DFT results

r2SCAN with HSE06 band edges predicts that Nb on Mo's site in wolframite-type MgMoO4 (space group P2/c) (in the growth that favours it most) has an E_form (E_F at midgap) of 1.00 eV.
r2SCAN with HSE06 band edges gives magnesium substituting for scandium (Mg_Sc) in Ba3Sc4O9 (space group R-3m, No. 166) (6c site (0, 0, 0.28), most favorable growth conditions for this defect) an E_form (E_F at midgap) of -0.39 eV.
r2SCAN with HSE06 band edges gives Cr on Si's site in BaSiF6 (space group R-3m) (in the growth that favours it most) an E_form (E_F at midgap) of -1.12 eV.
r2SCAN with HSE06 band edges predicts that magnesium substituting for indium (Mg_In) in Y3InO6 (space group R-3, No. 148) (Wyckoff position 3a at (0, 0, 0), chemical potentials most favourable to the defect) has an E_form (E_F at midgap) of 0.20 eV.
r2SCAN with HSE06 band edges gives fluorine substituting for oxygen (F_O) in Ruddlesden-Popper Ba2SnO4 (space group I4/mmm, No. 139) (Wyckoff site 4e at 0, 0, 0.16, growth conditions giving the lowest defect formation energy) an E_form (E_F at midgap) of -0.15 eV.
r2SCAN with HSE06 band edges predicts that interstitial strontium (Sr_i) in BaSr2O3 (space group P-3m1, No. 164) (under the most favorable growth conditions for the defect) (remark: further charges may be stable) has an E_form (E_F at midgap) of 1.75 eV.
r2SCAN with HSE06 band edges gives interstitial K in KBePO4 (space group Pna21) (in the growth that favours it most) (remark: further charges may be stable) an E_form (E_F at midgap) of 1.15 eV.
r2SCAN with HSE06 band edges gives antimony substituting for tin (Sb_Sn) in ilmenite-type MgSnO3 (space group R-3, No. 148) (under the most favorable growth conditions for the defect) (remark: further charges may be stable) an E_form (E_F at midgap) of -0.80 eV.
r2SCAN with HSE06 band edges predicts that a platinum-on-zinc antisite (Pt_Zn) in Ba3ZnPtO6 (space group R-3c, No. 167) (under the most favorable growth conditions for the defect) has an E_form (E_F at midgap) of 0.18 eV.
r2SCAN with HSE06 band edges predicts that niobium substituting for zirconium (Nb_Zr) in Ca2ZrO4 (space group Pbam, No. 55) (under the most favorable growth conditions for the defect) has an E_form (E_F at midgap) of -0.80 eV.
r2SCAN with HSE06 band edges gives lead substituting for bismuth (Pb_Bi) in LuBiO3 (space group Pnma, No. 62) (under the most favorable growth conditions for the defect) an E_form (E_F at midgap) of -0.23 eV.
r2SCAN with HSE06 band edges gives interstitial sulfur (S_i) in KHfS2F (space group P21/m, No. 11) (under the most favorable growth conditions for the defect) an E_form (E_F at midgap) of 0.77 eV.